Calculated properties

We ran rev-vdW-DF2 on the reaction CH3CHCH2* → CH3CCH2* + H* on N-terminated ε-TaN(10-11) (remark: not checked against measurements) and found that its reaction energy E_rxn, non-interacting separate adsorbates is -0.56 eV.

We ran ωB97M-V//r2SCAN+rVV10 on the reaction [C5H7O2]* + Hf(NMe2)4 → NMe2* + [C5H7O2]Hf(NMe2)3* (Hf(NMe2)4 = tetrakis(dimethylamido)hafnium) at a full inhibitor layer of acetylacetone (enol) (bound by Hacac + OH* → C5H7O2* + H2O; 3.3 per nm²), less one molecule per cell, on amorphous HfO2 with 6.7 OH per nm² (1.19 nm² cell) (remark: not checked against measurements; one patch of a glass that a learned potential made; other bonds change too) and found that its energy of the adsorbed products relative to the separated reactants is -0.20 eV.

We ran optB88-vdW//rev-vdW-DF2 on the reaction Co(tmeda)Cl2* → Co(CH3N(CH3)CH2CHN(CH3)CH3)Cl2* + H* on Al/Co-terminated CoAl(110) (tmeda: tetramethylethylenediamine) (remark: this method puts whole depositions too far uphill) and found that its reaction energy E_rxn, non-interacting separate adsorbates is -0.45 eV.

When cyclo[CH(O)CHCHCHCH]_ads → Cp_ads + O_ads on the (111) facet of Mo is calculated with optB88-vdW//rev-vdW-DF2 (remark: not checked against measurements), the reaction energy E_rxn, non-interacting separate adsorbates is -1.45 eV.

We ran RPBE//rev-vdW-DF2 on the reaction SiH2F2* → SiH2F* + F* on Si-terminated TaSi2(10-12) (remark: not checked against measurements) and found that its reaction energy E_rxn, non-interacting separate adsorbates is -0.01 eV.

When the reaction SiBrCl3* → SiBrCl2* + Cl* on Si-terminated C54-TiSi2(111) is calculated with optB88-vdW//rev-vdW-DF2 (remark: not checked against measurements), the reaction energy E_rxn, non-interacting separate adsorbates is -0.70 eV.

When the surface dissociation step Al(C2H5)Cl* + * → Al(C2H5)* + Cl* on Al/Sc-terminated Al3Sc(111) is calculated with rev-vdW-DF2 (remark: this method puts whole depositions too far uphill), the reaction energy E_rxn, non-interacting separate adsorbates is 0.04 eV.

We ran RPBE//r2SCAN+rVV10 on the etch step *AlI + *I → AlI2(g) (the Al is an adatom, and takes I from the terrace) on Al(111) with 0.9 I/nm² on the terrace (A = 1.10 nm² per surface cell) (remark: not checked against measurements) and found that its ΔE_rxn before desorption of the products is -0.22 eV.

When the reaction O-[C4H12NSi]* + RuCp2 → O-Ru(C5H5)* + [C4H12NSi]C5H5 (RuCp2 = bis(cyclopentadienyl)ruthenium) at a full inhibitor layer of bis(dimethylamino)dimethylsilane (bound by SiMe2(NMe2)2 + H* → SiC4H12N* + C2H7N; 0.7 per nm²) on SiOCH, modeled as methylated amorphous SiO2 with 2.8 Si-CH3 and 1.4 OH per nm² (slab cell with a surface area of 1.45 nm²) is calculated with rev-vdW-DF2//r2SCAN+rVV10 (remark: not checked against measurements; one patch of a glass that a learned potential made; the slab may have a lower form), the energy of the adsorbed products relative to the separated reactants is 2.36 eV and the reaction energy between isolated reactants and isolated products is 3.47 eV.

When the etch step (*Si)GeH3 + H(g) → *Si• + GeH4(g) (H• breaking the last Ge-Si back bond, from the Ge side; once the site has reacted with 2 H2) on Si0.5Ge0.5(100)-(2×1) with its dimer atoms each bearing one H (Ge site, starting bonds (Å): H 1.53, H 1.53, H 1.54, Si 2.39, cell 1.22 nm²) is calculated with rev-vdW-DF2//r2SCAN+rVV10 (remark: not checked against measurements; one random arrangement of the alloy), the ΔE (separated reactants → separated products) is -1.31 eV, the E(adsorbed products) − E(separated reactants) is -1.56 eV and the product desorption energy is 0.25 eV.

When the reaction [S]* + HfCp2Cl2 → Cl* + [S]Hf(C5H5)2Cl* (HfCp2Cl2 = dichlorobis(cyclopentadienyl)hafnium) at a full inhibitor layer of butanethiol (bound by BuSH → C4H9* + S* + ½ H2; 2.7 per nm²) on clean W(110) (slab cell with a surface area of 1.48 nm²) is calculated with optB88-vdW//r2SCAN+rVV10 (remark: not checked against measurements), the energy of the adsorbed products relative to the separated reactants is -0.17 eV.

When CH2C(O)CHC(C)O* dissociation into CC(O)CHCO* and CH2* on Co(0001) is calculated with optB88-vdW//rev-vdW-DF2 (remark: not checked against measurements), the reaction energy E_rxn, non-interacting separate adsorbates is 0.77 eV.

When the etch step (*Si)2SiF2 + H2O2(g) → (*Si)SiF2(OH) + *Si(OH) (H2O2 breaking the Si-Si back bond; once the site has reacted with 1 HF) on Si(111) capped by a monolayer of H, one on each topmost Si (A = 1.15 nm² per surface cell) is calculated with HSE06-D3(BJ)//r2SCAN+rVV10 (remark: not checked against measurements), the E(product) − E(separated reactants) is -4.56 eV.

We ran rev-vdW-DF2 on dissociation of adsorbed SiH3Cl into adsorbed SiH3 and an adsorbed Cl atom on Ni-terminated δ-Ni2Si(100) (axes b < a < c) (remark: not checked against measurements) and found that its reaction energy E_rxn, non-interacting separate adsorbates is -0.56 eV.

We ran rev-vdW-DF2//r2SCAN+rVV10 on the reaction [C6H6N]* + MoCl5 → Cl* + [C6H6N]MoCl4 at a full inhibitor layer of aniline (bound by aniline + OH* → C6H6N* + H2O; 4.5 per nm²) on a-Al2O3 (7.2 OH/nm²) (slab cell with a surface area of 1.11 nm²) (remark: not checked against measurements; one patch of a glass that a learned potential made; the slab has a lower form) and found that its reaction energy between isolated reactants and isolated products is -0.38 eV.

When the reaction Mo((CH3)3CN)2(N(CH3)2)2* + H* → Mo((CH3)3CN)2(N(CH3)2)* + HN(CH3)2* on Mo/N-terminated β-Mo2N(001) is calculated with r2SCAN+rVV10//rev-vdW-DF2 (remark: this method puts whole depositions too far uphill; the program warned about an electronic state), the reaction energy E_rxn, non-interacting separate adsorbates is -0.02 eV.

When the reaction P-O + H2O → P-OH + H-O of one molecule with one P-O bond in borophosphosilicate glass with three B and two P to 14 Si (modelled as Si28B6P4O75) (at one 1.58 Å bond picked for a low transition state, with the attacked P bonded to 4 O, and the leaving O to 1 P and 1 Si at an angle of 131° to the bond) is calculated with rev-vdW-DF2 on r2SCAN+rVV10 geometries (remark: the same calculation in r2SCAN+rVV10 missed its lab check on reaction energies; the glass is a bond-switching model), the E(product) − E(empty glass) − E(free molecule) is -0.50 eV.

When the reaction Al(CH3CH(CH2)CH3)3Cl* + Ni(tmeda)Cl* → Ni(CH3CH(CH2)CH3)(tmeda)Cl* + Al(CH3CH(CH2)CH3)2Cl* on Al/Ni-terminated NiAl(110) (tmeda: tetramethylethylenediamine) is calculated with optB88-vdW//rev-vdW-DF2 (remark: this method puts whole depositions too far uphill), the reaction energy E_rxn, non-interacting separate adsorbates is 0.32 eV.

We ran RPBE//rev-vdW-DF2 on SiHCH3* → CH3* + SiH* on Si-terminated Mo3Si(110) (remark: not checked against measurements) and found that its reaction energy E_rxn, non-interacting separate adsorbates is 0.41 eV.

When the reaction OH* + H2 → H* + H2O on amorphous MoO3 surface bearing 4.1 OH groups per square nanometer, a model of the native oxide on Mo metal (slab cell with a surface area of 1.46 nm²) is calculated with r2SCAN+rVV10 (remark: not checked against measurements; one patch of a glass that a learned potential made), the energy of the adsorbed products relative to the separated reactants is 1.03 eV.

We ran HSE06-D3(BJ)//r2SCAN+rVV10 on the reaction [C4H9S]* + MoCl5 → Cl* + [C4H9S]MoCl4 at a full inhibitor layer of butanethiol (bound by BuSH + OH* → C4H9S* + H2O; 3.1 per nm²) on a-Ta2O5 (4.7 OH/nm²) (slab cell with a surface area of 1.27 nm²) (remark: not checked against measurements; in the adsorbed product the ligand only bridges to the surface; one patch of a glass that a learned potential made; other bonds change too; the slab has a lower form) and found that its energy of the adsorbed products relative to the separated reactants is -1.34 eV.

When *SiCl2I2 → *SiClI2 + *Cl on CoSi2(111) (Si-terminated) is calculated with rev-vdW-DF2 (remark: not checked against measurements), the reaction energy E_rxn, non-interacting separate adsorbates is -0.97 eV.

When decomposition of adsorbed CH3NC(C)O to adsorbed CH3NCO and adsorbed atomic carbon on the Ru(10-11) surface is calculated with r2SCAN+rVV10//rev-vdW-DF2 (remark: not checked against measurements), the reaction energy E_rxn, non-interacting separate adsorbates is -0.73 eV.

When the surface dissociation step CH3N* + * → CH3* + N* on Al/Rh-terminated RhAl(110) is calculated with optB88-vdW//rev-vdW-DF2 (remark: not checked against measurements), the reaction energy E_rxn, non-interacting separate adsorbates is 0.79 eV.